First-principles data

r²SCAN gives Au4Ca2Ba2AsP3 (Cm) an ω_max(Γ) of the simulation cell of 286.1 1/cm and an enthalpy of mixing ΔH_mix from the P-3m1 end members BaCaAu2As2 and BaCaAu2P2 of 1.734 meV/atom.
HSE gives Cs2MgPbSe3S (Cm) an ω_max(Γ) of the simulation cell of 307.6 1/cm and an enthalpy of mixing ΔH_mix from the I-42m end members Cs2MgPbSe4 and Cs2MgPbS4 of 1.893 meV/atom.
r2SCAN+D3(BJ)-ATM predicts that ordered Rb0.5K1.5Po (P-4m2) has an ω_max(Γ) of the simulation cell of 126.3 1/cm and an enthalpy of mixing ΔH_mix from the Fm-3m end members K2Po and Rb2Po of 4.801 meV/atom.
r2SCAN+D3(BJ)-ATM predicts that Na3VS2Se2 (Cmm2) has an ω_max(Γ) of the simulation cell of 487.1 1/cm.
PET-OMAD-S (machine-learned potential) predicts that ordered In0.625Ga0.375N (Cm) has an ω_max(Γ) of the simulation cell of 636.5 1/cm.
HSE gives ordered Si0.5Sn0.25Ge0.25 (Fmm2) an ω_max(Γ) of the simulation cell of 467.3 1/cm.
EAM (force field) predicts that Ag2CuPd3 (P-3m1) has an ω_max(Γ) of the simulation cell of 188.2 1/cm and an enthalpy of mixing ΔH_mix from the Pm-3m end members PdCu and PdAg of 17.23 meV/atom.
HSE predicts that BiLiKRb (P21/m) has an ω_max(Γ) of the simulation cell of 418.8 1/cm and an enthalpy of mixing ΔH_mix from the Cmcm end members Rb2LiBi and K2LiBi of 0.557 meV/atom.
MACE-MPA-0 (machine-learned potential) predicts that GaSr2Si (C2) has an ω_max(Γ) of the simulation cell of 217.2 1/cm.
r2SCAN+D3(BJ) predicts that HfAl2N2 (C2/m) (remark: doubtful: the k-mesh, or the interpolation on it, may be too coarse) has an ω_max(Γ) of the simulation cell of 641.7 1/cm.
HSE gives BiIn2Ni4Ti4Sb (I-4) an ω_max(Γ) of the simulation cell of 265.5 1/cm and an enthalpy of mixing ΔH_mix from the I-42d end members Ti2Ni2InSb and Ti2Ni2InBi of 0.806 meV/atom.
GGA-PBEsol predicts that wurtzite BP (P63mc) has an ω_max(Γ) of the simulation cell of 808.4 1/cm.
r²SCAN gives Rb4AuBr3 (Cmmm) an ω_max(Γ) of the simulation cell of 92.03 1/cm.
PET-OMat-S (machine-learned potential) predicts that Co2Ti2La (Fmmm) has an ω_max(Γ) of the simulation cell of 291.9 1/cm.
r2SCAN+D3(BJ) predicts that ordered Sn0.5Ge0.5C (Cmmm) has an ω_max(Γ) of the simulation cell of 787.8 1/cm and an enthalpy of mixing ΔH_mix from the P42/mnm end members GeC and SnC of 40.58 meV/atom.
r2SCAN+rVV10 gives ordered SnSe0.75S0.25 (Cm) an ω_max(Γ) of the simulation cell of 232.2 1/cm and an enthalpy of mixing ΔH_mix from the P21/m end members SnS and SnSe of 2.55 meV/atom.
CHGNet 0.3.0 (machine-learned potential) gives rhombohedral FeF3 (remark: not the ground state) an ω_max(Γ) of the simulation cell of 609.2 1/cm.
HSE predicts that CdCu2SiSTeSe2 (Cm) has an ω_max(Γ) of the simulation cell of 473.6 1/cm and an enthalpy of mixing ΔH_mix from the Cm end members Cu2CdSiSTe3 and Cu2CdSiSSe3 of 5.873 meV/atom.
r2SCAN+D3(BJ) gives SnMgO3 (Cmcm) an ω_max(Γ) of the simulation cell of 692.6 1/cm.
MACE-MPA-0 (machine-learned potential) predicts that Ti3TaGe2 (P2/m) has an ω_max(Γ) of the simulation cell of 275.1 1/cm.
PET-OMAD-S (machine-learned potential) predicts that Sc3Os2Au (P4/mmm) has an ω_max(Γ) of the simulation cell of 316.0 1/cm.
PET-OMat-S (machine-learned potential) gives MnZnO2 (P-4m2) an ω_max(Γ) of the simulation cell of 486.3 1/cm and an enthalpy of mixing ΔH_mix from the F-43m end members ZnO and MnO of -6.102 meV/atom.
GGA-PBEsol gives Li2RbH3 (I4/mmm) an ω_max(Γ) of the simulation cell of 996.9 1/cm.
r2SCAN+D3(BJ) gives Zn3BeSeTeS2 (Pmm2) an ω_max(Γ) of the simulation cell of 509.0 1/cm and an enthalpy of mixing ΔH_mix from the Pmm2 end members BeZn3SeTe3 and BeZn3SeS3 of 36.81 meV/atom.
GFN1-xTB (tight binding) predicts that AlGa5NP5 (Cm) has an ω_max(Γ) of the simulation cell of 432.1 1/cm.
GGA-PBEsol predicts that NiO (R-3m) (-1.5% [11-20] uniaxial strain) has an ω_max(Γ) of the simulation cell of 431.2 1/cm, a highest spin moment of any atom of 1.302 μ_B, an energy relative to the unstrained structure of 1.082 meV/atom and a stress along the uniaxial loading direction (positive for tension) of -2.642 GPa. When unstrained NiO (rhombohedral, R-3m) is measured, the ordered moment is 2 μB (for Ni, neutron diffraction).
GGA-PBEsol predicts that PbK3Se3 (C2/m) has an ω_max(Γ) of the simulation cell of 204.2 1/cm.
HSE predicts that In2Al2P2AsSb (P1) has an ω_max(Γ) of the simulation cell of 425.9 1/cm and an enthalpy of mixing ΔH_mix from the I-4 end members In4P2AsSb and Al4P2AsSb of 0.772 meV/atom.
SG4 gives MgSrO2 (I41/amd) an ω_max(Γ) of the simulation cell of 478.1 1/cm.
r²SCAN predicts that BiInS3 (Pnma) has an ω_max(Γ) of the simulation cell of 317.7 1/cm.
AM05 predicts that zincblende MgS has an ω_max(Γ) of the simulation cell of 340.2 1/cm.
r²SCAN predicts that Fr2PdPtH4 (Amm2) has an ω_max(Γ) of the simulation cell of 1953 1/cm and an enthalpy of mixing ΔH_mix from the Cmcm end members FrPdH2 and FrPtH2 of -26.11 meV/atom.